Relaxed structures from a DFT study of the reaction HCOOH* + I* → HCOO* + HI* on Mo(321) precovered with 5.4 I per nm²

They can include metastable forms and reference structures, such as a clean host or a free molecule. Learned potentials proposed many of the starting structures, and made any amorphous part.

A slab (I6Mo66), relaxed in rev-vdW-DF2 with the first 30 atoms held:
72
Lattice="9.9571 0 0 -1.9914 11.1768 0 0 0 25" pbc="T T F"
Mo 0 0 6
Mo 7.966 1.863 6
Mo 5.974 3.726 6
Mo 3.983 5.588 6
Mo 1.991 7.451 6
Mo 0 9.314 6
Mo 2.987 0.532 6.841
Mo 0.996 2.395 6.841
Mo 8.961 4.258 6.841
Mo 6.97 6.121 6.841
Mo 4.978 7.983 6.841
Mo 2.987 9.846 6.841
Mo 5.974 1.065 7.683
Mo 3.983 2.927 7.683
Mo 1.991 4.79 7.683
Mo 0 6.653 7.683
Mo 7.966 8.516 7.683
Mo 5.974 10.379 7.683
Mo 8.961 1.597 8.525
Mo 6.97 3.46 8.525
Mo 4.978 5.322 8.525
Mo 2.987 7.185 8.525
Mo 0.996 9.048 8.525
Mo -0.996 10.911 8.525
Mo 3.983 0.266 9.366
Mo 1.991 2.129 9.366
Mo 0 3.992 9.366
Mo 7.966 5.854 9.366
Mo 5.974 7.717 9.366
Mo 3.983 9.58 9.366
Mo 6.976 0.811 10.231
Mo 4.992 2.658 10.238
Mo 3.021 4.516 10.225
Mo 1.033 6.385 10.203
Mo -0.985 8.247 10.195
Mo 6.985 10.12 10.211
Mo 0.025 1.308 11.031
Mo 2.035 8.774 11.041
Mo 8 3.167 11.081
Mo 6.026 5.031 11.082
Mo 4.039 6.897 11.056
Mo 0.036 10.638 11.068
Mo 4.995 9.303 11.835
Mo 3.002 1.857 11.919
Mo 1.03 3.695 11.871
Mo -0.954 5.578 11.895
Mo 6.999 7.469 11.888
Mo 3.006 11.175 11.934
Mo 2.01 6.061 12.696
Mo 0.012 7.95 12.69
Mo 7.961 9.835 12.744
Mo 7.974 0.451 12.755
Mo 5.989 2.323 12.849
Mo 4.025 4.199 12.803
Mo 0.958 1.057 13.5
Mo 8.993 2.914 13.455
Mo 7.035 4.935 13.497
Mo 4.959 6.698 13.507
Mo 2.984 8.526 13.457
Mo 0.971 10.417 13.508
Mo 0.037 5.361 14.234
Mo 1.936 3.514 14.28
Mo 7.984 7.169 14.297
Mo 5.966 9.043 14.304
Mo 4.018 10.772 14.297
Mo 3.847 1.435 14.412
I 7.124 3.067 15.528
I 0.915 8.216 15.475
I 3.823 5.147 15.654
I 1.46 1.575 16.255
I 6.963 8.208 16.738
I 5.057 0.217 16.792
